transition-state theory on optB88-vdW//r²SCAN+rVV10 predicts that the reaction HfCp2Cl2 → Hf(C5H5)2Cl* + Cl* (HfCp2Cl2 = dichlorobis(cyclopentadienyl)hafnium) at a full inhibitor layer of aniline (bound by aniline → C6H6N* + ½ H2; 2.7 per nm²) on bare tungsten(110) (1.48 nm² surface unit cell, gas-phase pressure of 10 Pa) (remark: not checked against measurements; from a constrained structure, not a true saddle; the product can fall back, so it assumes a further step that takes 1 s; the top may be a constrained point on the way into the layer; with estimated vibrations) has a log10 of net reaction events per site per second at 150 °C, disregarding competing reactions of -2.9, a log10 of net reaction events per site per second at 250 °C, disregarding competing reactions of -5.2 and a log10 of net reaction events per site per second at 350 °C, disregarding competing reactions of -6.7. r²SCAN+rVV10 predicts that H2 adsorbed on a full inhibitor layer of aniline (bound by aniline → C6H6N* + H*; 4.5 per nm²) on clean (001) surface of C54-TiSi2 (lateral cell area: 1.57 nm²) (remark: the slab has a lower form) has a change in the surface-normal dipole moment per cell on adsorption, positive if its positive end is on the vacuum side of 0.01 e Å, a ΔΦ of -0.02 eV, a shift in the adsorption energy due to zero-point vibrations of 0.14 eV and a harmonic entropy change of adsorption, ΔS_ads(250 °C, 1 bar) of -118 J/(mol K). r²SCAN+rVV10 gives tetrakis(tert-butoxo)hafnium adsorbed on ruthenium (0001) surface with an ordered (2×2) oxygen adlayer in hcp hollows at 1/4 monolayer coverage (lateral cell area: 1.76 nm²) (remark: includes a rearrangement of the surface) a shortest adsorbate–surface Hf–O distance (Hf of the adsorbate, O of the surface) of 2.17 Å, a shortest adsorbate–surface Hf–Ru distance (Hf of the adsorbate, Ru of the surface) of 2.86 Å, a shortest adsorbate–surface O–Ru distance (O of the adsorbate, Ru of the surface) of 2.22 Å, a relative lengthening of the molecule's most elongated Hf-O bond upon adsorption of 19 % and a Bader charge of the adsorbate of 0.17 e. optB88-vdW//r²SCAN+rVV10 gives the reaction Ru(tmm)(CO)3 → Ru(CO)3* + tmm* (Ru(tmm)(CO)3 = tricarbonyl(trimethylenemethane)ruthenium) at a full inhibitor layer of butanoic acid (bound by nPrCOOH → C4H7O2* + ½ H2; 6.1 per nm²), less one molecule per cell, on bare copper(111) (lateral cell area: 1.48 nm²) (remark: not checked against measurements; the inhibitors move aside, over an unknown barrier) a ΔEr for forming the adsorbed products from the non-interacting reactants of 1.15 eV. optB88-vdW//r²SCAN+rVV10 gives (1,3-cyclohexadiene)(p-cymene)ruthenium adsorbed on monoclinic ZrO2(-111), hydroxylated (4.5 bridging OH per nm²) (lateral cell area: 1.33 nm²) (remark: not checked against measurements) an adsorption energy of the intact molecule, negative when bound of -1.30 eV. r²SCAN+rVV10 gives the reaction O-H* + GaMe3 → O-GaMe2* + CH4 (GaMe3 = trimethylgallium) at a full inhibitor layer of (dimethylamino)trimethylsilane (bound by SiMe3(NMe2) + H* → SiC3H9* + C2H7N; 2.5 per nm²) on amorphous HfO2 with 6.7 OH/nm² (lateral cell area: 1.19 nm²) (remark: one patch of a glass that a learned potential made) a transition-state Bader charge of the reacting H atom of 0.47 e, a transition-state Bader charge of the reacting Ga atom of 1.46 e and a transition-state Bader charge of the reacting C atom of -0.48 e. transition-state theory on optB88-vdW//r²SCAN+rVV10 gives the reaction MoCl5 → MoCl4* + Cl* at a full inhibitor layer of (dimethylamino)trimethylsilane (bound by SiMe3(NMe2) → SiC5H14N* + ½ H2; 2.0 per nm²), less one molecule per cell, on bare rhodium(111) (0.99 nm² surface unit cell, gas-phase pressure of 10 Pa) (remark: not checked against measurements; its electronic state is in doubt; r2SCAN+rVV10's magnetism here may be an artefact; with estimated vibrations) an Arrhenius parameter Ea for the rate constant from the adsorbed state at 400 °C of 0.08 eV, a log10 k_fwd (k_fwd in s⁻¹, adsorbed reactant) at 400 °C of 12.6, a log kb (base 10, backward reaction, s⁻¹) at 400 °C of 5.7 and a log10 of the reactive sticking probability at 400 °C of 0.0. transition-state theory on r²SCAN+rVV10 gives (cyclopentadienyl)indium adsorbed on a full inhibitor layer of aniline (bound by aniline → C6H6N* + ½ H2; 2.6 per nm²) on bare molybdenum(110) (1.54 nm² surface unit cell, gas-phase pressure of 10 Pa) (remark: not checked against measurements; with estimated vibrations) a lg θeq for molecular adsorption at 250 °C, with no reactions considered of -7.5. r²SCAN+rVV10 gives the reaction O-H* + Ru(PhEt)(Et-chd) → O-Ru(PhEt)(Et-chd·H)* (Ru(PhEt)(Et-chd) = (1-ethyl-1,4-cyclohexadiene)(ethylbenzene)ruthenium) on amorphous MoO3 with 4.1 × 10¹⁴ OH/cm² (model of Mo native oxide) (lateral cell area: 1.46 nm²) (remark: this method missed its lab check on barriers; a lower path may exist; from a constrained structure, not a true saddle; one patch of a glass that a learned potential made) an activation barrier from the adsorbed state of 2.04 eV and a transition-state energy relative to the separated reactants of -0.29 eV. r²SCAN+rVV10 gives the reaction O-H* + Ru(acac)2(CO)2 → O-Ru(acac)(CO)2* + Hacac (Ru(acac)2(CO)2 = bis(acetylacetonato)dicarbonylruthenium) on TiN(111), with a full layer of O in the places of the next N, and H on one O in three (1.62 nm² cell) (remark: this method missed its lab check on barriers; from a constrained structure, not a true saddle; its electronic state is in doubt) an activation barrier from the adsorbed state of 0.72 eV and a transition-state energy relative to the separated reactants of -0.35 eV. rev-vdW-DF2//r²SCAN+rVV10 predicts that the reaction O-H* + Ru(tmm)(CO)3 → O-Ru(CO)3(tmm·H)* (Ru(tmm)(CO)3 = tricarbonyl(trimethylenemethane)ruthenium) at a full inhibitor layer of butanethiol (bound by BuSH → C4H9S* + H*; 0.7 per nm²) on dried a-SiO2 with strained, exposed Si sites and 1.4 free OH/nm² (lateral cell area: 1.45 nm²) (remark: not checked against measurements; one patch of a glass that a learned potential made; the slab has a lower form) has a ΔEr for forming the adsorbed products from the non-interacting reactants of -0.75 eV. HSE06-D3(BJ)//r²SCAN+rVV10 predicts that the reaction C6H15Si* + H2 → C6H16Si + H* at a full inhibitor layer of butyl(dimethylamino)dimethylsilane (bound by SiMe2(nBu)(NMe2) + H* → SiC6H15* + C2H7N; 2.7 per nm²) on amorphous Al2O3 with 7.2 OH/nm² (lateral cell area: 1.11 nm²) (remark: r2SCAN+rVV10 missed its lab check on layers' densities and losses; one patch of a glass that a learned potential made; the slab has a lower form) has an activation barrier from the adsorbed state of 2.31 eV, a transition-state energy relative to the separated reactants of 2.23 eV, a ΔEr for forming the adsorbed products from the non-interacting reactants of 0.93 eV, a ΔE_rxn (separated reactants → separated products) of 1.66 eV and a desorption energy of the gaseous by-product of 0.74 eV. ωB97M-V//r²SCAN+rVV10 predicts that the reaction Si-H* + Hf(NEtMe)4 → Si-NEtMe* + HfH(NEtMe)3 (Hf(NEtMe)4 = tetrakis(ethylmethylamido)hafnium) on (110) face of silicon in which every outermost atom carries one hydrogen atom (lateral cell area: 1.25 nm²) (remark: r2SCAN+rVV10 missed its lab check on barriers; from a constrained structure, not a true saddle) has a transition-state energy relative to the separated reactants of 0.47 eV. r²SCAN+rVV10 predicts that bis(2,4-dimethylpentadienyl)ruthenium adsorbed on bare cobalt(0001) (lateral cell area: 1.47 nm²) (remark: a lower, reacted state exists) has an adsorption energy of the intact molecule, negative when bound of -1.35 eV. r²SCAN+rVV10 gives HfCl4 adsorbed on a full inhibitor layer of trimethoxy(propyl)silane (bound by Si(nPr)(OMe)3 + H* → SiC5H13O2* + CH4O; 2.0 per nm²), less one molecule per cell, on amorphous WO3 with 4.1 OH/nm² (model of the native oxide on W) (lateral cell area: 1.46 nm²) (remark: not checked against measurements; one patch of a glass that a learned potential made) an adsorption energy of the intact molecule, negative when bound of -1.59 eV. transition-state theory on r²SCAN+rVV10 (no better than guessing on published processes) predicts that the initial uptake of bis(ethylbenzene)molybdenum with no inhibitor on bare Co(0001) versus amorphous SiO2 with 4.1 OH per nm² (precursor at 10 Pa) (remark: this method missed its lab check on sticking probabilities; first steps on ideal surfaces, not a film's selectivity; one patch of a glass that a learned potential made; the limits are for a further step that takes 1 s or no time; the slab has a lower form; this approach missed its lab check on selectivity; uptake on Co(0001) may be too high; uptake on SiO2 is rough) has a lower limit of log10 of the uptake-rate ratio Co(0001)/SiO2 at 150 °C of 5.9, a lower limit of log10 of the uptake-rate ratio Co(0001)/SiO2 at 250 °C of 5.9, a lower limit of log10 of the uptake-rate ratio Co(0001)/SiO2 at 350 °C of 5.9, an orders of magnitude by which uptake on Co(0001) is faster than on SiO2 at 150 °C, upper limit of 7.4, an orders of magnitude by which uptake on Co(0001) is faster than on SiO2 at 250 °C, upper limit of 9.7 and an orders of magnitude by which uptake on Co(0001) is faster than on SiO2 at 350 °C, upper limit of 11.3.